DFT results

Task: estimate the ωB97X-D3(BJ) result for gaseous SeH(NiPr2)⁺ (doublet, cation of: (diisopropylamido)hydridoselenium) (remark: the ion is at best metastable).
Answer: zero-point energy 5.577 eV

Q: What does one-shot HSE06 on r2SCAN+rVV10 orbitals and geometries give for the 6-cation-layer rutile (P42/mnm) TiO2(110) slab in vacuum (2×1 cell, bare, doped with 1 Y for Ti and 1 interstitial H per 38 Å² cell, dopants in the second cation layer) (remark: not checked against measurements)?
A: The solution energy (taking up bixbyite Y2O3 and H2O and giving off rutile TiO2) is 0.642 eV per Y.

Task: estimate the PBEsol result for the band of the bend of OH bonded to two Hf (the highest in wavenumber of 4 such; 2 modes per cell) at the reacting site after the step (O)2HfCl2* + H2O → (O)2HfCl(OH)* + HCl (earlier: HfCl4 binds at O-H and loses Cl as HCl, then the grafted group loses Cl as HCl to another O-H) on (-111) facet of monoclinic HfO2 hydroxylated to 2.3 terminal and 2.3 bridging OH sites per nm² (1.3 nm² cell) (remark: not checked against measurements; the product may have lower forms).
Answer: absolute IR intensity A per cell (E-field perpendicular to the surface) 0.5 km/mol

Q: What does r2SCAN give for a Sn-for-P substitution (Sn_P) in GaP (net spin 1 μB at charge 0 and 0 μB at charge -1) (remark: from an extrapolated curve; such barriers missed their lab check, and real ones can be far lower)?
A: The classical h⁺ capture barrier (CCD curve crossing, q_initial = -1) is 0.15 eV.

Q: What does r2SCAN ΔSCF on r2SCAN+rVV10 geometries give for an N atom (bonded to 2 H and N) of intact adsorbed N2H4 on bare Ge(100), with buckled dimers (p(2×2)) (coverage 0.78 per nm²) (remark: not checked against measurements; less sure, as electrons probably drifted into a level that the hole pulls down)?
A: The N 1s core-level shift (CLS) from the line of N with bonds to 2 H and to N in gas-phase N2H4 is -0.61 eV and the final-state contribution to the N 1s core-level shift relative to N bonded to 2 H and N in gas-phase N2H4 is -2.60 eV.

Q: What does rev-vdW-DF2 give for the band of the antisymmetric deformation of CH3 bonded to Si (4 modes per cell) at the reacting site after the step O-H* + SiMe3(NEt2) → O-SiMe2(NEt2)* + CH4 on α-cristobalite SiO2(101) surface with 4.9 single silanol groups per nm² (1.6 nm² cell) (remark: such values missed their lab check in r2SCAN+rVV10; the product may have lower forms)?
A: The intensity-weighted mean harmonic frequency is 1408 cm-1.

Q: What does PBEsol on rescaled r2SCAN geometries give for a free-standing [110] nanowire (d = 0.77 nm) of cubic AuAl2 (Fm-3m) (11 atoms per repeat, as Al7Au4)?
A: The electronic density of states at the Fermi energy, N(E_F) is 0.445 states/(eV atom).

Q: What does r2SCAN ΔSCF give for O on As's site next to O on As's site in zinc-blende AlAs (F-43m) (charge +2, atom: O with 3 Al at 1.89 to 1.93 Å, part of the defect) (remark: such values missed their lab check; one k-point can split like atoms by about 0.3 eV)?
A: The O 1s core-level binding energy shift relative to substitutional O on the As site in charge state +1 is 0.25 eV, the initial-state term of ΔE_B(O 1s) (reference: O on the As site, defect charge +1) is 0.17 eV and the final-state contribution to the O 1s core-level shift relative to O on the As site in charge state +1 is 0.08 eV.

Task: estimate the TASK result for a P vacancy near the interface of pseudomorphic In0.5Ga0.5As on InP(001) (5.2 Å into the InP from interface 1, at a site bonded to 4 In) (remark: one site in one model; the same calculation in HSE06 missed its lab check).
Answer: defect transition level (+1/-1) above E_V of In0.5Ga0.5As 0.45 eV

Q: What does PBEsol ΔSCF on r2SCAN+rVV10 geometries give for a C atom (bonded to 2 O and C) of intact adsorbed acetic acid on a-Ta2O5 (4.7 OH/nm²) (coverage 0.79 per nm²) (remark: its lab check passed, but had no case like this; one small patch, and a learned potential made the glass; the surface is metastable, as it has a lower form; at best metastable, as a reacted form is lower; less sure, as electrons probably drifted into a level that the hole pulls down)?
A: The C 1s BE (vs. E_vac of the adsorbate-free surface, one-point calibration to experiment) is 293.98 eV.

Task: estimate the r2SCAN result for a Ga atom (bonded to 4 O; 2.93 Å from the defect) (the lower in coupling of 2 such) at an O vacancy holding one H (charge -1; as H on metal; the missing O was bonded to 2 Ga and 1 Zn; nearest metals Ga at 1.4 Å, Ga at 2.1 Å, Zn at 2.6 Å, Ga at 2.9 Å and Ga at 3.1 Å) in amorphous indium gallium zinc oxide with an atomic ratio of In:Ga:Zn = 1:2:1 (remark: such values missed their lab check; a learned potential made the glass; it may ionize in a larger cell; metals trap two of the electrons, and in HSE06 such forms are almost never as stable as charge +1).
Answer: ⁷¹Ga quadrupole coupling constant (C_Q) 10.5 MHz and quadrupolar asymmetry parameter η_Q 0.65

Q: What does r2SCAN+rVV10//rev-vdW-DF2 give for Si3H8* scission to SiH3SiH2SiH2* + H* over Ni-terminated δ-phase Ni2Si (100) (lattice axes b < a < c) carrying 5.7 preadsorbed CO per nm² (1.05 nm² cell) (remark: the same calculation in rev-vdW-DF2 missed its lab check on clean surfaces' barriers; the layer rearranges into a higher form than its reference, and a lower one may exist)?
A: The reverse E_a relative to isolated adsorbed products is 0.50 eV, the TS energy vs. gas-phase reactant is -1.64 eV and the ΔE_a,app (covered − clean), with gas-phase reference states is 2.29 eV.